| Crystal | Case | Theory | Center-to-ligand Cr-C separation [Å] | Minimum bond angle θ(C–Cr–C) [degrees] | Maximum bond angle θ(C-Cr-C) [degrees] |
|---|---|---|---|---|---|
| gaseous Cr(CO)6 | name: hexacarbonylchromium | ωB97X-D3(BJ) | 1.910 | 90 | 180 |